The Zr_Ta defect (site 1 of 3) in ordered Ta0.875Nb0.125 [I4/mmm, tetragonal] (14.3% Zr substitution) was studied in PBEsol+DMFT, where its highest long-lived on-site d-electron moment in the paramagnetic (PM) phase equals 0.142 μ_B and its max. d-shell μ_inst equals 1.745 μ_B.
Within PBEsol+DMFT, MnAu2Ga [Pmmm, orthorhombic] is found to have a highest long-lived on-site d-electron moment in the paramagnetic (PM) phase of 3.745 μ_B and a max. d-shell μ_inst of 3.843 μ_B.
Fe2Co3 [R-3m] was studied in PBEsol+DMFT, where its highest long-lived on-site d-electron moment in the paramagnetic (PM) phase equals 2.156 μ_B and its max. d-shell μ_inst equals 2.530 μ_B.
The (1 1 0) surface of LaYRhCu [F-43m, cubic] (7.4-Å-thick slab) was studied in PBEsol+DMFT, where its highest long-lived on-site d-electron moment in the paramagnetic (PM) phase equals 0.052 μ_B, its max. d-shell μ_inst equals 1.213 μ_B and its quasiparticle mass enhancement 1/Z equals 1.021.
Within PBEsol+DMFT, Zr2TiCN2 [P3m1] is found to have a highest long-lived on-site d-electron moment in the paramagnetic (PM) phase of 0.064 μ_B and a max. d-shell μ_inst of 1.443 μ_B.
Within PBEsol+DMFT, the neutral V_Co defect (14-fold site) in FeCo3Al2 [P4/mmm, tetragonal] (24 atoms per supercell) is found to have a highest long-lived on-site d-electron moment in the paramagnetic (PM) phase of 2.563 μ_B and a max. d-shell μ_inst of 2.780 μ_B.
The (1 1 0) surface of MnFeCoPd [P4mm, tetragonal] (3.8-Å-thick slab) was studied in PBEsol+DMFT, where its highest long-lived on-site d-electron moment in the paramagnetic (PM) phase equals 3.937 μ_B and its max. d-shell μ_inst equals 4.023 μ_B.
The Cu_Al defect (next to 3 C) in Al6C3N2 [R-3m, rhombohedral] (16.7% Cu substitution) was studied in PBEsol+DMFT, where its highest long-lived on-site d-electron moment in the paramagnetic (PM) phase equals 0.014 μ_B and its max. d-shell μ_inst equals 0.599 μ_B.